DFT results

1. HfN4Ti2Zr (R-3m, No. 166), O at the N position (O_N) (next to 3 Hf and 3 Ti), with 6.25% oxygen: PBEsol+DMFT largest paramagnetic-state d-shell local moment at long times 0.126 μB, maximum equal-time d-shell moment 1.441 μB
2. (11-20) MgPd4Sn2Y surface (R-3m, No. 166), 4.6 Å slab: r²SCAN+D3(BJ)-ATM work function Φ 3.6 eV
3. y-O7Si2Y2, Sb at the Si position (Sb_Si) (site 1 of 2), substituted fraction x = 1/8: DFT (PBEsol) calculated largest E_g near the Fermi energy 3.035 eV, calculated occupied-unoccupied gap 0.629 eV
4. In5AlAs6 (P31m), (10-10) surface, 12.7 Å film: HSE06 hybrid DFT electron affinity χ 3.9 eV